amorphous 2:1:1 indium-gallium-zinc oxide, O atom (bonded to 2 In, 1 Ga and 1 Zn; to 2 In and 1 Ga without the defect; 3.25 Å from the defect) at interstitial H (charge -1; as a hydroxyl; nearest metals In at 2.5 Å, Zn at 2.6 Å, Ga at 2.6 Å, In at 2.6 Å and In at 3.0 Å); LAK on r2SCAN geometries (remark: such values missed their lab check; a learned potential made the glass; it may ionize in a larger cell; metals trap two of the electrons, and in HSE06 such forms are almost never as stable as charge +1; includes a lasting rearrangement of the glass); quadrupole coupling C_Q of ¹⁷O -1.56 MHz
amorphous In-Ga mixed oxide with a molar In-to-Ga ratio of 3:1, O atom (bonded to 1 In and 2 Ga; 3.87 Å from the defect) at an O vacancy holding one H (charge -1; as H on metal; the missing O was bonded to 3 In and 1 Ga; nearest metals Ga at 1.3 Å, In at 1.7 Å, In at 2.6 Å, In at 2.6 Å and In at 3.7 Å); r²SCAN (remark: such values missed their lab check; a learned potential made the glass; metals trap two of the electrons, and in HSE06 such forms are almost never as stable as charge +1); quadrupole coupling C_Q of ¹⁷O 5.80 MHz; field-gradient asymmetry η 0.29
InGaZnO4 quenched into the amorphous state at 3 K ps⁻¹, O atom (bonded to 1 Ga and 2 Zn; 2.00 Å from the defect) at interstitial H (charge +1; as a hydroxyl; nearest metals Zn at 2.4 Å, In at 2.6 Å, In at 2.7 Å, Zn at 2.9 Å and Zn at 3.0 Å); HSE06 on r2SCAN geometries (remark: such values missed their lab check; a learned potential made the glass); quadrupole coupling C_Q of ¹⁷O 4.61 MHz
amorphous 10:1:1 indium-gallium-zinc oxide, O atom (bonded to 3 In and 1 Ga; 2.83 Å from the defect) (the higher in coupling of 2 such) at an O vacancy holding one H (charge +1; as H on metal; the missing O was bonded to 4 In; nearest metals In at 2.0 Å, In at 2.3 Å, In at 2.6 Å, In at 2.7 Å and Ga at 3.4 Å); HSE06 on r2SCAN geometries (remark: such values missed their lab check; a learned potential made the glass); quadrupole coupling C_Q of ¹⁷O 3.01 MHz
amorphous In-Zn mixed oxide with a molar In-to-Zn ratio of 1:3, O atom (bonded to 1 In and 3 Zn; 2.72 Å from the defect) at an O vacancy (charge +2; the missing O was bonded to 4 Zn; nearest metals Zn at 2.4 Å, Zn at 2.5 Å, Zn at 2.5 Å, Zn at 2.6 Å and Zn at 2.8 Å); HSE06 on r2SCAN geometries (remark: such values missed their lab check; a learned potential made the glass); quadrupole coupling C_Q of ¹⁷O 1.52 MHz
amorphous In-Ga mixed oxide with a molar In-to-Ga ratio of 1:2, O atom (bonded to 2 In and 2 Ga; 2.79 Å from the defect) at interstitial H (charge -1; as H on metal; nearest metals In at 1.8 Å, In at 2.0 Å, Ga at 2.8 Å, In at 3.0 Å and In at 3.6 Å); LAK on r2SCAN geometries (remark: such values missed their lab check; a learned potential made the glass; usually not the lowest form at this charge; includes a lasting rearrangement of the glass); quadrupole coupling C_Q of ¹⁷O 2.79 MHz
amorphous 2:3:1 indium-gallium-zinc oxide, O atom (bonded to 2 In and 1 Ga; 2.10 Å from the defect) at interstitial H (charge +1; as a hydroxyl; nearest metals In at 2.7 Å, In at 2.8 Å, In at 2.9 Å, In at 2.9 Å and In at 3.0 Å); LAK on r2SCAN geometries (remark: such values missed their lab check; a learned potential made the glass); quadrupole coupling C_Q of ¹⁷O 4.75 MHz
amorphous 1:1:2 indium-gallium-zinc oxide, O atom (bonded to 1 In and 3 Zn at 1.91 to 2.26 Å), quenched structure 5, no defects; r2SCAN with semicore states (remark: such values missed their lab check; a learned potential made the glass); quadrupole coupling C_Q of ¹⁷O 2.39 MHz
amorphous In-Ga-Zn oxide (In:Ga:Zn = 1:3:2), O atom (bonded to 1 In and 2 Ga; to 1 In, 1 Ga and 1 Zn without the defect; 2.31 Å from the defect) at an O vacancy (charge +2; the missing O was bonded to 1 In and 2 Ga; nearest metals Ga at 2.2 Å, In at 2.6 Å, Ga at 3.0 Å, Zn at 3.4 Å and In at 3.5 Å); r²SCAN (remark: such values missed their lab check; a learned potential made the glass; includes a lasting rearrangement of the glass); quadrupole coupling C_Q of ¹⁷O 5.46 MHz; field-gradient asymmetry η 0.49
amorphous In-Ga mixed oxide with a molar In-to-Ga ratio of 1:1, O atom (bonded to 1 In and 2 Ga; 2.87 Å from the defect) at an O vacancy holding one H (charge -1; as H on metal; the missing O was bonded to 3 In and 1 Ga; nearest metals In at 2.0 Å, Ga at 2.1 Å, In at 2.2 Å, In at 2.4 Å and Ga at 3.2 Å); LAK on r2SCAN geometries (remark: such values missed their lab check; a learned potential made the glass; it may ionize in a larger cell; metals trap two of the electrons, and in HSE06 such forms are almost never as stable as charge +1); quadrupole coupling C_Q of ¹⁷O 3.74 MHz
amorphous 2:1:2 indium-gallium-zinc oxide, O atom (neighbours Ga at 1.89 Å (which has 5 O), Zn at 1.94 Å (4 O), Zn at 1.94 Å (4 O); 3.45 Å from the defect) at interstitial H (charge -1; as H on metal; nearest metals Zn at 1.6 Å, In at 2.1 Å, Zn at 2.5 Å, Ga at 2.5 Å and Zn at 3.2 Å); LAK on r2SCAN geometries (remark: such values missed their lab check; a learned potential made the glass; usually not the lowest form at this charge; includes a lasting rearrangement of the glass; the sign means little, as η is near 1); quadrupole coupling C_Q of ¹⁷O 3.00 MHz; field-gradient asymmetry η 0.92
amorphous 1:1:4 indium-gallium-zinc oxide, O atom (bonded to 1 In, 1 Ga and 2 Zn; 3.66 Å from the defect) at interstitial H (charge -1; as a hydroxyl; nearest metals Ga at 2.5 Å, Zn at 2.7 Å, In at 2.8 Å, Ga at 3.4 Å and Zn at 3.6 Å); LAK on r2SCAN geometries (remark: such values missed their lab check; a learned potential made the glass; metals trap two of the electrons, and in HSE06 such forms are almost never as stable as charge +1; includes a lasting rearrangement of the glass); quadrupole coupling C_Q of ¹⁷O -2.50 MHz